{"formula": "Mo3Si", "sg": "Pm-3n", "case": "Cl migration by the interstitial mechanism", "xc": "r2SCAN+rVV10 on rescaled r2SCAN geometries", "remark": "not checked against measurements; one hop wasn't confirmed by a DFT saddle, so a barrier may be higher", "migration barrier for 3D diffusion without ZPE correction [eV]": 0.29, "3D diffusion barrier with r2SCAN zero-point correction [eV]": 0.28}
{"formula": "HfC", "sg": "No. 225", "case": "chlorine hopping between interstitial positions, at the energy minimum Cl displaces one C atom and sits on its lattice site", "xc": "PBEsol on rescaled r2SCAN geometries", "remark": "not checked against measurements; a lower path may have been missed", "migration barrier for 3D diffusion without ZPE correction [eV]": 5.17, "3D diffusion barrier with r2SCAN zero-point correction [eV]": 5.16}
{"formula": "Ni2Si", "sg": "No. 62", "case": "bromine hopping between interstitial positions, at the energy minimum Br displaces one Si atom and sits on its lattice site", "xc": "RPBE on rescaled r2SCAN geometries", "remark": "not checked against measurements; the whole cell distorts with the interstitial, so it may depend much on the cell's size; the small cell strains the interstitial, raising its energy; the small cell strains the saddle, raising its energy; the whole cell distorts at a saddle, so it may depend much on the cell's size; an unconverged hop may be higher; a lower path may have been missed", "migration barrier for 3D diffusion without ZPE correction [eV]": 0.81, "3D diffusion barrier with r2SCAN zero-point correction [eV]": 0.80}
{"formula": "W", "sg": "No. 223", "case": "sulfur hopping between interstitial positions", "xc": "r²SCAN", "remark": "not checked against measurements", "migration barrier for 3D diffusion without ZPE correction [eV]": 0.87, "3D migration energy barrier Em with zero-point correction [eV]": 0.84}
{"formula": "TaSi2", "sg": "No. 180", "case": "sulfur hopping between interstitial positions, at the energy minimum S displaces one Si atom and sits on its lattice site", "xc": "PBEsol on rescaled r2SCAN geometries", "remark": "not checked against measurements; reaching this path from the most stable site may cost more", "migration barrier for 3D diffusion without ZPE correction [eV]": 0.74, "3D diffusion barrier with r2SCAN zero-point correction [eV]": 0.74}
{"formula": "TiAlN2", "sg": "No. 141", "case": "iodine hopping between interstitial positions, at the energy minimum I displaces one N atom and sits on its lattice site", "xc": "r²SCAN", "remark": "not checked against measurements; the small cell strains the interstitial, raising its energy; the small cell strains the saddle, raising its energy; a lower path may have been missed; reaching this path from the most stable site may cost more", "migration barrier for 3D diffusion without ZPE correction [eV]": 4.25, "3D migration energy barrier Em with zero-point correction [eV]": 4.24}
{"formula": "TiB2", "sg": "No. 191", "case": "nitrogen hopping between interstitial positions", "xc": "r²SCAN", "remark": "not checked against measurements; one hop wasn't confirmed by a DFT saddle, so a barrier may be higher; reaching this path from the most stable site may cost more", "migration barrier for 3D diffusion without ZPE correction [eV]": 0.42, "3D migration energy barrier Em with zero-point correction [eV]": 0.39}
{"formula": "TaN", "sg": "No. 187", "case": "sulfur hopping between interstitial positions, at the energy minimum S displaces one N atom and sits on its lattice site", "xc": "RPBE on rescaled r2SCAN geometries", "remark": "not checked against measurements; the small cell strains the interstitial, raising its energy; the small cell strains the saddle, raising its energy; a lower path may have been missed", "migration barrier for 3D diffusion without ZPE correction [eV]": 5.69, "3D diffusion barrier with r2SCAN zero-point correction [eV]": 5.69}